Simulation summary

Calculations on tetragonal Al2 Ni1 Ru1 in P4/mmm ((110) plane strained biaxially by -1%) with LDA (VWN) yield a density of electronic states g(E) within roughly 0.2 eV on either side of the Fermi level of 0.343 states/eV per atom and an average Fermi velocity of 5.428 10⁵ m/s.
Calculations on hexagonal ordered Sn0.5Ge0.5 in P-6m2 ((11-20) plane strained biaxially by +1%) with LAK yield a density of electronic states g(E) within roughly 0.2 eV on either side of the Fermi level of 0.009 states/eV per atom.
With rSCAN, we obtain for epsilon-Fe2N-type W2C (-2.25% (0001) biaxial strain, out-of-plane dimension fixed) a density of electronic states g(E) within roughly 0.2 eV on either side of the Fermi level of 0.529 states/eV per atom, an E_strained − E_unstrained of 33.71 meV atom⁻¹ and an average in-plane stress (tensile positive) of -20.32 GPa.
Calculations on trigonal B1 C2 Hf2 Zr1 in P3m1 with DFT-PBEsol yield a density of electronic states g(E) within roughly 0.2 eV on either side of the Fermi level of 0.241 states/eV per atom.
Calculations on trigonal As2 Ba1 Hg1 Sr1 in P3m1 (+1.5% strain applied along the [1-100] axis) with DFT-PBE (remark: doubtful) yield a density of electronic states g(E) within roughly 0.2 eV on either side of the Fermi level of 0.103 states/eV per atom.
Calculations on CoAgGe2 in Pmn21 with DFT-r2SCAN yield a density of electronic states g(E) within roughly 0.2 eV on either side of the Fermi level of 0.458 states/eV per atom.
With DFT-r2SCAN, we obtain for tetragonal Nb1 O6 Pb2 Zr1 in P4/mmm a density of electronic states g(E) within roughly 0.2 eV on either side of the Fermi level of 0.360 states/eV per atom.
With r2SCAN+D4, we obtain for Ga4NPAs2 in R3m a density of electronic states g(E) within roughly 0.2 eV on either side of the Fermi level of 0.053 states/eV per atom.
Calculations on orthorhombic Bi1 Mo2 O6 Tl1 in Pmm2 ((100) plane strained biaxially by -3%) with rev-vdW-DF2 yield a density of electronic states g(E) within roughly 0.2 eV on either side of the Fermi level of 0.342 states/eV per atom and an average in-plane stress (tensile positive) of -12.51 GPa.
With PBE+D3(BJ), we obtain for Cu2ZnGeTe4 in I-42m (+0.8% biaxial strain in the (001) plane) (remark: doubtful) a density of electronic states g(E) within roughly 0.2 eV on either side of the Fermi level of 0.108 states/eV per atom.
Calculations on monoclinic Hf3 Pt1 Si4 in Pm with DFT-r2SCAN yield a density of electronic states g(E) within roughly 0.2 eV on either side of the Fermi level of 0.312 states/eV per atom.
With r2SCAN+rVV10, we obtain for SnSi2CGe2 in I-4m2 a density of electronic states g(E) within roughly 0.2 eV on either side of the Fermi level of 0.209 states/eV per atom.